Computed values

Compound	Symmetry	Case	Theory	Result
thortveitite-type O$_{7}$V$_{2}$Zn$_{2}$	-	external pressure of 3 GPa	PBE	maximum distance from V to its first-shell neighbors 1.760 angstrom; volume change -5.888 %
KH2OCl	Cmcm	-	PBEsol	theoretical density 1.715 g/cm³; avg. NN distance r$_{NN}$ 1.568 angstrom; lattice constant a 8.463 angstrom; b-axis lattice constant 9.410 angstrom; lattice constant c 9.003 angstrom; average distance from the K site to its 2 nearest neighbors 2.730 angstrom